Simulation summary

Crystal	Symmetry	System	Functional	Remark	Result
TaSnSe2S2	-	sheet	DFT (r2SCAN)	-	mean nearest-neighbour (NN) spacing 2.532 Å; z_max − z_min of the atomic positions 3.386 Å; unit-cell parameter a 3.560 Å; b 6.603 Å; average distance from the Sn site to its 6 nearest neighbors 2.813 Å
CdHgZnTe3	Cm	-	Stillinger-Weber (force field)	without LO-TO splitting	highest-frequency Γ mode without LO–TO splitting 259 cm⁻¹
ScTeCl	-	2D sheet, under an in-plane biaxial strain of +3%	DFT (r2SCAN)	-	elastic strain energy 11.64 meV per atom; mean normal membrane stress (tension positive) 1.403 N/m
Li2ZrTeO6	R3	(0001) biaxial strain, ε = +1.6%	LDA+SOC	-	elastic strain energy 3.627 meV per atom; mean in-plane stress (negative in compression) 3.448 GPa